Simulation summary

When Mo3 V3 W2 in Immm, #71 is calculated with PET-OMAD-S (machine-learned potential), the Hill-averaged shear modulus G$_H$ is 77.14 GPa, the E$_{Hill}$ is 208.7 GPa, the Poisson's ratio (Hill) is 0.352, the v$_L$ (polycrystal) is 5.410 km s⁻¹, the transverse sound velocity v$_t$ of the polycrystalline aggregate is 2.583 km s⁻¹ and the Debye temperature Θ$_D$ from the average sound velocity is 354.6 K. When Cd1 Mg1 S1 Se1 in Pm, #6 is calculated with SevenNet-l3i5 (machine-learned potential), the Hill-averaged shear modulus G$_H$ is 16.14 GPa, the E$_{Hill}$ is 43.49 GPa, the Poisson's ratio (Hill) is 0.347, the v$_L$ (polycrystal) is 4.212 km s⁻¹, the transverse sound velocity v$_t$ of the polycrystalline aggregate is 2.038 km s⁻¹ and the Debye temperature Θ$_D$ from the average sound velocity is 228.8 K. We ran HSE06 hybrid DFT on spinel CdAl2O4 in Fd-3m and found that its Hill-averaged shear modulus G$_H$ is 75.49 GPa, its E$_{Hill}$ is 200.8 GPa, its second-order elastic constant C$_{11}$ is 252.5 GPa, its second-order elastic constant C$_{12}$ is 168.2 GPa, its second-order elastic constant C$_{44}$ is 111.5 GPa and its Poisson's ratio (Hill) is 0.330. When Al3 Nb1 Pt1 W1 in R3m, #160 is calculated with r2SCAN meta-GGA, the Hill-averaged shear modulus G$_H$ is 127.5 GPa, the E$_{Hill}$ is 314.6 GPa, the mixing energy relative to W$_2$PtAl$_3$ and Nb$_2$PtAl$_3$ in the R$\bar{3}$m structure is -32.18 meV per atom, the Poisson's ratio (Hill) is 0.234, the v$_L$ (polycrystal) is 6.019 km s⁻¹ and the transverse sound velocity v$_t$ of the polycrystalline aggregate is 3.548 km s⁻¹. When Ag2 Cu1 O1 in C2/m, #12 is calculated with MACE-MPA-0 (machine-learned potential), the Hill-averaged shear modulus G$_H$ is 26.95 GPa, the E$_{Hill}$ is 73.79 GPa, the maximum phonon frequency at Γ (simulation cell) is 392.0 cm-1, the mixing energy relative to Ag$_3$O and Cu$_3$O in the P$\bar{3}$1m structure is 4.937 meV per atom, the Poisson's ratio (Hill) is 0.369 and the v$_L$ (polycrystal) is 3.868 km s⁻¹. We ran PET-OMat-S+D3(BJ) (machine-learned potential) on Ag1 In1 S1 Te1 in Cc, #9 and found that its Hill-averaged shear modulus G$_H$ is 13.23 GPa, its E$_{Hill}$ is 36.17 GPa, its Poisson's ratio (Hill) is 0.367, its v$_L$ (polycrystal) is 3.353 km s⁻¹, its transverse sound velocity v$_t$ of the polycrystalline aggregate is 1.538 km s⁻¹ and its Debye temperature Θ$_D$ from the average sound velocity is 169.2 K. When F8 Si1 Zn2 in C2/m, #12 is calculated with PET-MAD-S 1.6+D3(BJ) (machine-learned potential), the Hill-averaged shear modulus G$_H$ is 28.26 GPa, the E$_{Hill}$ is 76.04 GPa, the Poisson's ratio (Hill) is 0.345, the v$_L$ (polycrystal) is 5.212 km s⁻¹, the transverse sound velocity v$_t$ of the polycrystalline aggregate is 2.532 km s⁻¹ and the Debye temperature Θ$_D$ from the average sound velocity is 385.1 K. We ran DFT (PBEsol) on Ag1 Ge1 In1 O4 in I$\bar{4}$, #82 and found that its Hill-averaged shear modulus G$_H$ is 11.99 GPa, its E$_{Hill}$ is 33.79 GPa, its second-order elastic constant C$_{11}$ is 92.14 GPa, its second-order elastic constant C$_{12}$ is 68.20 GPa and its second-order elastic constant C$_{13}$ is 58.62 GPa. We ran PET-OMAD-S (machine-learned potential) on Sn6Si3Ge in Imm2 and found that its Hill-averaged shear modulus G$_H$ is 21.24 GPa, its E$_{Hill}$ is 56.07 GPa, its maximum phonon frequency at Γ (simulation cell) is 389.2 cm-1, its mixing energy relative to Sn$_3$Si$_2$ and Sn$_3$Ge$_2$ in the Imma structure is 1.678 meV per atom, its Poisson's ratio (Hill) is 0.320 and its empirically estimated Vickers hardness is 3.207 GPa. When Cd2Sn2BiSb3 in C2 is calculated with PET-MAD-S 1.6 (machine-learned potential), the Hill-averaged shear modulus G$_H$ is 17.94 GPa, the E$_{Hill}$ is 46.88 GPa, the maximum phonon frequency at Γ (simulation cell) is 178.5 cm-1, the mixing energy relative to CdSnBi$_2$ and CdSnSb$_2$ in the I$\bar{4}$2d structure is 1.692 meV per atom, the Poisson's ratio (Hill) is 0.307 and the v$_L$ (polycrystal) is 3.266 km s⁻¹. We ran PET-OMat-S (machine-learned potential) on Cu1 Ge2 La1 Ni1 in I$\bar{4}$m2, #119 and found that its Hill-averaged shear modulus G$_H$ is 48.58 GPa, its E$_{Hill}$ is 125.2 GPa, its second-order elastic constant C$_{11}$ is 167.7 GPa, its second-order elastic constant C$_{12}$ is 52.05 GPa, its second-order elastic constant C$_{13}$ is 75.19 GPa and its second-order elastic constant C$_{33}$ is 146.3 GPa. We ran PET-OMat-S (machine-learned potential) on MgCo2O3 in Immm (remark: not the ground state) and found that its Hill-averaged shear modulus G$_H$ is 86.38 GPa, its E$_{Hill}$ is 218.3 GPa, its maximum phonon frequency at Γ (simulation cell) is 571.8 cm-1, its Poisson's ratio (Hill) is 0.264, its v$_L$ (polycrystal) is 7.073 km s⁻¹ and its transverse sound velocity v$_t$ of the polycrystalline aggregate is 4.008 km s⁻¹. We ran PET-OMat-S (machine-learned potential) on SrCuBi in P4/nmm and found that its Hill-averaged shear modulus G$_H$ is 21.36 GPa, its E$_{Hill}$ is 54.13 GPa, its second-order elastic constant C$_{11}$ is 69.01 GPa, its second-order elastic constant C$_{12}$ is 26.22 GPa, its second-order elastic constant C$_{13}$ is 24.04 GPa and its second-order elastic constant C$_{33}$ is 62.52 GPa. When Cl4 O2 Pd3 Pt1 in C2/m, #12 is calculated with MACE-MPA-0 (machine-learned potential), the Hill-averaged shear modulus G$_H$ is 10.42 GPa, the E$_{Hill}$ is 27.63 GPa, the maximum phonon frequency at Γ (simulation cell) is 371.5 cm-1, the mixing energy relative to Pd$_2$OCl$_2$ and Pt$_2$OCl$_2$ in the I41/amd structure is -0.916 meV per atom, the Poisson's ratio (Hill) is 0.326 and the v$_L$ (polycrystal) is 2.792 km s⁻¹. We ran PET-OMat-S (machine-learned potential) on Rh5 Ru1 Y6 in Cmmm, #65 and found that its Hill-averaged shear modulus G$_H$ is 43.38 GPa, its E$_{Hill}$ is 114.8 GPa, its Poisson's ratio (Hill) is 0.323, its v$_L$ (polycrystal) is 4.576 km s⁻¹, its transverse sound velocity v$_t$ of the polycrystalline aggregate is 2.341 km s⁻¹ and its Debye temperature Θ$_D$ from the average sound velocity is 287.2 K. We ran PET-OMat-S (machine-learned potential) on Cr6 Pt1 Rh5 in Immm, #71 and found that its Hill-averaged shear modulus G$_H$ is 114.5 GPa, its E$_{Hill}$ is 250.8 GPa, its Poisson's ratio (Hill) is 0.096, its v$_L$ (polycrystal) is 4.886 km s⁻¹, its transverse sound velocity v$_t$ of the polycrystalline aggregate is 3.267 km s⁻¹ and its Debye temperature Θ$_D$ from the average sound velocity is 449.9 K. We ran MACE-MPA-0 (machine-learned potential) on Hf5Ru4Ni in P4/mmm and found that its Hill-averaged shear modulus G$_H$ is 69.60 GPa, its E$_{Hill}$ is 184.4 GPa, its second-order elastic constant C$_{11}$ is 305.3 GPa, its second-order elastic constant C$_{12}$ is 116.4 GPa, its second-order elastic constant C$_{13}$ is 121.9 GPa and its second-order elastic constant C$_{33}$ is 251.8 GPa. We ran GFN1-xTB (tight binding) on rock-salt TiN in Fm-3m and found that its Hill-averaged shear modulus G$_H$ is 101.3 GPa, its E$_{Hill}$ is 265.7 GPa, its second-order elastic constant C$_{11}$ is 369.2 GPa, its second-order elastic constant C$_{12}$ is 167.2 GPa, its second-order elastic constant C$_{44}$ is 101.5 GPa and its Poisson's ratio (Hill) is 0.311. Experiment gives TiN (Fm-3m) a shear modulus of 192 GPa (cubic), a Young's modulus of 350 GPa, a C11 of 625 GPa (cubic), a C12 of 165 GPa (cubic), a C44 of 163 GPa (cubic) and a Poisson's ratio of 0.25. We ran MACE-MPA-0 (machine-learned potential) on Ag2 Al1 Ni6 Rh7 in I$\bar{4}$2m, #121 and found that its Hill-averaged shear modulus G$_H$ is 73.12 GPa, its E$_{Hill}$ is 194.3 GPa, its maximum phonon frequency at Γ (simulation cell) is 252.4 cm-1, its mixing energy relative to Al$_4$Ni$_3$Ag and Rh$_4$Ni$_3$Ag in the P$\bar{4}$m2 structure is -69.68 meV per atom, its Poisson's ratio (Hill) is 0.329 and its v$_L$ (polycrystal) is 5.309 km s⁻¹. We ran PET-OMAD-S (machine-learned potential) on Al8 As1 Cd2 P5 Sb2 Se2 in Pm, #6 and found that its Hill-averaged shear modulus G$_H$ is 30.48 GPa, its E$_{Hill}$ is 79.33 GPa, its maximum phonon frequency at Γ (simulation cell) is 427.1 cm-1, its mixing energy relative to CdAl$_4$SbAs$_3$Se and CdAl$_4$SbP$_3$Se in the Pm structure is -0.301 meV per atom, its Poisson's ratio (Hill) is 0.301 and its v$_L$ (polycrystal) is 5.319 km s⁻¹. When Cr1 Pt3 in P6$_3$/mmc, #194 is calculated with MACE-MPA-0 (machine-learned potential), the Hill-averaged shear modulus G$_H$ is 79.73 GPa, the E$_{Hill}$ is 214.0 GPa, the second-order elastic constant C$_{11}$ is 392.7 GPa, the second-order elastic constant C$_{12}$ is 178.1 GPa, the second-order elastic constant C$_{13}$ is 138.7 GPa and the second-order elastic constant C$_{33}$ is 347.8 GPa. When TaWCo4 in P-3m1 is calculated with EAM (force field), the Hill-averaged shear modulus G$_H$ is 69.07 GPa, the E$_{Hill}$ is 186.5 GPa, the second-order elastic constant C$_{11}$ is 313.8 GPa, the second-order elastic constant C$_{12}$ is 158.5 GPa, the second-order elastic constant C$_{13}$ is 150.0 GPa and the second-order elastic constant C$_{33}$ is 318.4 GPa. When CsRbIn2As2O in Cm is calculated with DFT (PBEsol), the Hill-averaged shear modulus G$_H$ is 16.85 GPa, the E$_{Hill}$ is 41.78 GPa, the mixing energy relative to Cs$_2$In$_2$As$_2$O and Rb$_2$In$_2$As$_2$O in the C2/m structure is 1.772 meV per atom, the Poisson's ratio (Hill) is 0.240, the v$_L$ (polycrystal) is 3.089 km s⁻¹ and the transverse sound velocity v$_t$ of the polycrystalline aggregate is 1.807 km s⁻¹. We ran PET-OMat-S (machine-learned potential) on Fe5 Ni1 Pt4 in Pmmm, #47 and found that its Hill-averaged shear modulus G$_H$ is 114.5 GPa, its E$_{Hill}$ is 276.3 GPa, its Poisson's ratio (Hill) is 0.206, its v$_L$ (polycrystal) is 4.633 km s⁻¹, its transverse sound velocity v$_t$ of the polycrystalline aggregate is 2.818 km s⁻¹ and its Debye temperature Θ$_D$ from the average sound velocity is 395.5 K. We ran PET-MAD-S 1.6 (machine-learned potential) on RbNaMgCdBi2 in Pmm2 and found that its Hill-averaged shear modulus G$_H$ is 11.45 GPa, its E$_{Hill}$ is 28.84 GPa, its mixing energy relative to RbNaMg$_2$Bi$_2$ and RbNaCd$_2$Bi$_2$ in the P4mm structure is -6.927 meV per atom, its Poisson's ratio (Hill) is 0.259, its v$_L$ (polycrystal) is 2.540 km s⁻¹ and its transverse sound velocity v$_t$ of the polycrystalline aggregate is 1.449 km s⁻¹. We ran SevenNet-l3i5+D3(BJ) (machine-learned potential) on S2 Se4 Sn2 Zr1 in C2/m, #12 and found that its Hill-averaged shear modulus G$_H$ is 16.91 GPa, its E$_{Hill}$ is 42.32 GPa and its Poisson's ratio (Hill) is 0.251. When Mn3PtS8 in R-3m is calculated with rVV10, the Hill-averaged shear modulus G$_H$ is 19.24 GPa, the E$_{Hill}$ is 49.77 GPa, the second-order elastic constant C$_{11}$ is 126.8 GPa, the second-order elastic constant C$_{12}$ is 32.24 GPa, the second-order elastic constant C$_{13}$ is 16.20 GPa and the second-order elastic constant C$_{33}$ is 39.82 GPa. We ran EAM (force field) on AgCu9 in Pmmm and found that its Hill-averaged shear modulus G$_H$ is 42.69 GPa, its E$_{Hill}$ is 116.0 GPa, its Poisson's ratio (Hill) is 0.358, its v$_L$ (polycrystal) is 4.618 km s⁻¹, its transverse sound velocity v$_t$ of the polycrystalline aggregate is 2.169 km s⁻¹ and its Debye temperature Θ$_D$ from the average sound velocity is 313.7 K. We ran EAM (force field) on Ti4Cu5Ag in Cmmm (remark: doubtful: it relaxed to a cell whose proportions differ from the given one's by over 8%) and found that its Hill-averaged shear modulus G$_H$ is 28.55 GPa, its E$_{Hill}$ is 78.87 GPa, its maximum phonon frequency at Γ (simulation cell) is 272.8 cm-1, its Poisson's ratio (Hill) is 0.381, its v$_L$ (polycrystal) is 4.653 km s⁻¹ and its transverse sound velocity v$_t$ of the polycrystalline aggregate is 2.039 km s⁻¹. We ran MACE-MPA-0+D3(BJ) (machine-learned potential) on Ga6 Se1 Te5 in Cm, #8 and found that its Hill-averaged shear modulus G$_H$ is 16.93 GPa, its E$_{Hill}$ is 42.52 GPa and its Poisson's ratio (Hill) is 0.256. When As2 Cs4 Mg1 in R$\bar{3}$m, #166 is calculated with PET-OMAD-S+D3(BJ) (machine-learned potential), the Hill-averaged shear modulus G$_H$ is 6.91 GPa, the E$_{Hill}$ is 17.85 GPa, the second-order elastic constant C$_{11}$ is 24.13 GPa, the second-order elastic constant C$_{12}$ is 10.52 GPa, the second-order elastic constant C$_{13}$ is 7.61 GPa and the second-order elastic constant C$_{33}$ is 28.87 GPa. We ran SevenNet-l3i5 (machine-learned potential) on Li6 Nb1 O8 Ta1 in Pm, #6 and found that its Hill-averaged shear modulus G$_H$ is 28.00 GPa, its E$_{Hill}$ is 72.31 GPa, its maximum phonon frequency at Γ (simulation cell) is 803.0 cm-1, its mixing energy relative to Li$_3$NbO$_4$ and Li$_3$TaO$_4$ in the Pmn21 structure is 0.003 meV per atom, its Poisson's ratio (Hill) is 0.291 and its v$_L$ (polycrystal) is 4.929 km s⁻¹.